Calculated properties

According to r2SCAN+rVV10, germanium-doped tetragonal-phase HfO₂ (P42/nmc), doping level 25% of cation sites (stress-free, one quasi-random Hf24Ge8O64 cell) (remark: the tetragonal cell is distorted, and is tetragonal only on average; the cell is held, and may deform if free) has an effective polar phonon frequency of 254 cm-1.
At the r2SCAN+rVV10 level, t-phase (P42/nmc) Hf₀.₅Zr₀.₅O₂ with Al and Sc dopants on 6.25% and 6.25% of the cation sites and compensating vacancies on 3.12% of the O sublattice (stress-free, one quasi-random Hf14Zr14Al2Sc2O62 cell) (remark: the tetragonal cell is distorted, and is tetragonal only on average; the cell is held, and may deform if free) shows an effective polar phonon frequency of 216 cm-1.
According to r2SCAN+rVV10, Gd/Ta co-doped tetragonal HfO₂ (P42/nmc) with 3.12% Gd and 3.12% Ta on the cation sites (stress-free, one quasi-random Hf30GdTaO64 cell) (remark: the cell is held, and may deform if free; the atoms moved further after the cell was relaxed, which leaves some stress) has an effective polar phonon frequency of 171 cm-1.
At the r2SCAN+rVV10 level, wurtzite AlN co-doped with Zn (16.7% of cation sites) and V (8.33% of cation sites) (stress-free, one quasi-random Al36Zn8V4N48 cell) (remark: the gap is narrow, which makes responses unsure) shows an effective polar phonon frequency (perpendicular to c) of 610 cm-1 and an effective polar phonon frequency (along c) of 564 cm-1.
At the r2SCAN+rVV10 level, Sb-substituted wurtzite GaN (16.7% cation-site substitution) (stress-free, one quasi-random Ga40Sb8N48 cell) (remark: the gap is narrow, which makes responses unsure) shows an effective polar phonon frequency (perpendicular to c) of 393 cm-1 and an effective polar phonon frequency (along c) of 401 cm-1.